Computed values

* C20H12CuN2O4 (space group C2/c): r2SCAN+rVV10 hole effective mass at 4° from [101] 46 mₑ
* Sc5Si2S2 (space group Cmce): r²SCAN single-crystal elastic constant C44 57.7 GPa, single-crystal elastic constant C55 53.5 GPa, single-crystal elastic constant C66 28.8 GPa
* Mg4GaGe3 (space group Pmm2): r²SCAN mean Mg Bader volume 6.9 Å3, mean Ga Bader volume 30.9 Å3, mean Ge Bader volume 33.0 Å3
* Ca4Y3ScSe8 (space group R-3m): r²SCAN per-atom electron population of the occupied Y(4d) states 2.1, per-atom electron population of the occupied Sc(3d) states 1.9, occupied Sc 3d band centre relative to EF -2.85 eV, per-atom electron population of the occupied Se(4p) states 5.0, occupied Se 4p band centre relative to EF -4.83 eV
* Ni2As (space group Cmc2_1): r²SCAN mean Ni Bader volume 10.9 Å3, mean As Bader volume 14.9 Å3
* C14H12CuN2O8S2 (space group P-1): r2SCAN+rVV10 single-crystal elastic constant C45 1.6 GPa, single-crystal elastic constant C46 -5.7 GPa, single-crystal elastic constant C56 -3.6 GPa
* Ba3Ir2Zn (space group P2_1/c): r²SCAN Ba-5d N(EF) per eV per Ba atom 0.33, Ir-5d N(EF) per eV per Ir atom 0.40, Zn-3d N(EF) per eV per Zn atom 0.019
* K2Hg(BrO3)2(NO3)2 (space group Pnnm): r²SCAN D_calc 3.81 g/cc
* Ca2TeAt2 (space group P-3m1): r2SCAN+rVV10 zz component of the Ca electric-field-gradient tensor in its principal axis system -0.008 ×10²¹ V/m², asymmetry parameter η of the Ca EFG tensor 0.03, Ca NQCC (absolute value) 0.0076 MHz, highest Ca NQR frequency 0.0016 MHz, zz component of the Te electric-field-gradient tensor in its principal axis system -1.19 ×10²¹ V/m², asymmetry parameter η of the Te EFG tensor 0.00
* DyNiIn2 (space group Cmcm): r²SCAN ρλ product along the least favorable axis 29.7 ×10⁻¹⁶ Ω m²
* Hg2As3Cl (space group C2/c): r2SCAN+rVV10 calculated band-gap energy 1.22 eV
* LaCo2SnSb (space group P4/nmm): r²SCAN maximum sphere-projected spin moment 1.18 Bohr magnetons
* YMg14Ti (space group Pm): r²SCAN Y-4d N(EF) per eV per Y atom 1.10, Ti-3d N(EF) per eV per Ti atom 1.08
* NaAgMgBr4 (space group Imma): r2SCAN+rVV10 hole effective mass along a 0.72 mₑ, hole effective mass along the c axis 1.9 mₑ, hole effective mass along b 6.4 mₑ
* La3Pd7Ge2 (space group I4/mmm): r²SCAN interband contribution to ε2 at 3 eV 12, interband contribution to ε2 at 5 eV 7.9
* K2Ga2As2O7 (space group Imm2): r²SCAN mean net atomic charge of K from Bader analysis 0.89 e, mean net atomic charge of Ga from Bader analysis 1.94 e, mean net atomic charge of As from Bader analysis 1.73 e, mean net atomic charge of O from Bader analysis -1.30 e
* Hf2TaNbC4 (space group P2/m): r²SCAN bulk modulus 287 GPa
* WMo5Rh6 (space group Cmmm): r²SCAN formation energy from the elements -0.18 eV/atom
* Sr3TaAs4 (space group Pnma): HSE06 calculated band gap including spin-orbit coupling 0.00 eV
* ZrTa2Ga4 (space group I4/mmm): r²SCAN intensity reflection coefficient at 450 nm 51 %, intensity reflection coefficient at 550 nm 46 %, intensity reflection coefficient at 633 nm 53 %, intensity reflection coefficient at 650 nm 54 %
* CaLaAgIn (space group F-43m): r²SCAN bulk modulus 48 GPa
* La3Mg2Pd4 (space group C2/m): r²SCAN CIELAB lightness L* 75, CIELAB a* 2, CIELAB b* 5, C* 6
* CsPaB2O6 (space group Pmn21): r²SCAN zz component of the Cs electric-field-gradient tensor in its principal axis system 2.79 ×10²¹ V/m², asymmetry parameter η of the Cs EFG tensor 0.82, Cs NQCC (absolute value) 0.231 MHz, highest Cs NQR frequency 0.046 MHz, zz component of the Pa electric-field-gradient tensor in its principal axis system -15.0 ×10²¹ V/m², asymmetry parameter η of the Pa EFG tensor 0.48
* LiErGe (space group P-62m): r²SCAN mean Li Bader volume 3.5 Å3, mean Er Bader volume 18.1 Å3, mean Ge Bader volume 37.5 Å3